Simulation summary

[PBE] LaOsIrSi2 [I-4m2]: bulk modulus = 145 GPa
[PBE] Na3AgS2 [Ibam]: bulk modulus = 29 GPa
[r2SCAN] EuSi (europium monosilicide) [Cmcm]: bulk modulus = 54 GPa
[r2SCAN] CrH2IO6 [P1]: bulk modulus = 90 GPa
[r2SCAN+rVV10] ZnZr2N2Cl4 [R-3m]: bulk modulus = 43 GPa
[PBE] β-triberyllium dinitride: bulk modulus = 212 GPa
[r2SCAN] Cs2RbBiF6 [Fm-3m]: bulk modulus = 29 GPa
[r2SCAN+U] NaMn7O12 [Im-3]: bulk modulus = 201 GPa
[r2SCAN] LiTaPd2 [C2/m], ISPIN = 1: bulk modulus = 68 GPa
[r2SCAN] Sc6TeO12 [R-3]: bulk modulus = 178 GPa
[r2SCAN] YSc4N5 [I4/mmm]: bulk modulus = 198 GPa
[PBE] VCrP [P4/nmm], ISPIN = 1: bulk modulus = 217 GPa
[r2SCAN] ThCr2Si2-type SrPd2Sb2: bulk modulus = 78 GPa
[r2SCAN] BaLaF4 [P4/mmm]: bulk modulus = 69 GPa
[PBE] HfBe [Cmcm]: bulk modulus = 116 GPa
[r2SCAN] Th2MnSi3 [P6/mmm]: bulk modulus = 112 GPa
[r2SCAN] EuGa2 [Imma]: bulk modulus = 55 GPa
[r2SCAN+U] HoCrTeO6 [P-31c]: bulk modulus = 168 GPa
[r2SCAN] W2Si [I4/mcm]: bulk modulus = 299 GPa
[r2SCAN] RbTa(BO3)2 [R-3]: bulk modulus = 61 GPa
[r2SCAN] VOsP [Pnma], no spin: bulk modulus = 273 GPa
[r2SCAN] MnIr5Zn3Sn [R3m]: bulk modulus = 223 GPa
[r2SCAN] MgPd2Ag [I4/mmm]: bulk modulus = 123 GPa
[r2SCAN] Li2BeGeO4 [Pc]: bulk modulus = 108 GPa